{"formula": "Au8GaSb2", "sg": "#12", "case": "antimony-121 Mössbauer spectra", "xc": "DFT-r2SCAN", "isomer shift against InSb (Sb) [mm/s]": -1.91, "quadrupole coupling (Sb) [mm/s]": 3.65, "field gradient Vzz (Sb) [×10²¹ V/m²]": -8.33, "field gradient's asymmetry (Sb)": 0.00}
{"formula": "Y2FeRh4B4", "sg": "#69", "xc": "DFT-r2SCAN", "quadrupole coupling size (B) [MHz]": 0.817, "highest NQR line (B) [MHz]": 0.466}
{"formula": "C26H26F2O2Ti", "sg": "#5", "xc": "r2SCAN+rVV10", "distance to the next valence band [eV]": 0.04}
{"formula": "Ag2MnGeS4", "sg": "#121", "xc": "DFT-r2SCAN", "field gradient Vzz (Ge) [×10²¹ V/m²]": 0.63, "field gradient's asymmetry (Ge)": 0.10, "quadrupole coupling size (Ge) [MHz]": 2.98, "highest NQR line (Ge) [MHz]": 0.496, "field gradient Vzz (S) [×10²¹ V/m²]": 13.7, "field gradient's asymmetry (S)": 0.24}
{"formula": "Cu2Zn7Ga2", "sg": "#12", "xc": "DFT-r2SCAN", "quadrupole coupling size (Ga) [MHz]": 16.1, "highest NQR line (Ga) [MHz]": 9.08}
{"formula": "tetragonal dimanganese boride", "xc": "DFT-r2SCAN", "shear modulus [GPa]": 175, "Young's modulus [GPa]": 413, "Poisson ratio": 0.18, "density [g/cm³]": 7.30, "hydrostatic bulk modulus [GPa]": 216, "universal anisotropy index": 0.15, "experiment": "density 7.2 g/cm³ (CuAl2 type, directly measured, not X-ray, direct density measurement)"}
{"formula": "calcium monophosphide", "sg": "#189", "xc": "r2SCAN+SOC", "valence spin splitting [meV]": 0.00, "conduction spin splitting [meV]": 0.00}
{"formula": "In2Ga3", "sg": "#166", "xc": "DFT-r2SCAN", "permittivity at 633 nm (ε1)": -35, "permittivity at 633 nm (ε2)": 29}
{"formula": "Sc4NiBi2", "sg": "#140", "xc": "DFT-r2SCAN", "states at the Fermi level [per eV per atom]": 0.18}
{"formula": "La3NiPd3", "sg": "#44", "xc": "DFT-r2SCAN", "field gradient Vzz (Ni) [×10²¹ V/m²]": 5.61, "field gradient's asymmetry (Ni)": 0.66, "quadrupole coupling size (Ni) [MHz]": 22.0, "highest NQR line (Ni) [MHz]": 11.7}
{"formula": "CaY2Bi2", "sg": "#127", "xc": "r2SCAN+rVV10", "field gradient Vzz (Ca) [×10²¹ V/m²]": -1.27, "field gradient's asymmetry (Ca)": 0.00, "quadrupole coupling size (Ca) [MHz]": 1.26, "highest NQR line (Ca) [MHz]": 0.269, "field gradient Vzz (Y) [×10²¹ V/m²]": 3.58, "field gradient's asymmetry (Y)": 0.84}
{"formula": "potassium tetraselenoantimonate", "sg": "#161", "xc": "r2SCAN+rVV10", "energy of formation [eV/atom]": -1.03}
{"formula": "NaAg2F3", "sg": "Pmmn", "xc": "DFT-r2SCAN", "energy above hull [meV/atom]": 10, "cohesive energy [eV/atom]": 3.32, "density [g/cm³]": 5.98}
{"formula": "Ca5Zn3", "sg": "#140", "xc": "DFT-r2SCAN", "log moment slope with log volume": -0.80, "hydrostatic bulk modulus [GPa]": 29.1}
{"formula": "SrAu2In", "sg": "#166", "xc": "DFT-r2SCAN", "colour CIELAB (L*)": 84, "colour CIELAB (a*)": -5, "colour CIELAB (b*)": 25, "colour CIELAB (C*)": 26}
{"formula": "Co2ZnGa", "sg": "#123", "xc": "DFT-r2SCAN", "mean Bader basin volume (Co) [Å³]": 12.0, "mean Bader basin volume (Zn) [Å³]": 11.4, "mean Bader basin volume (Ga) [Å³]": 11.6}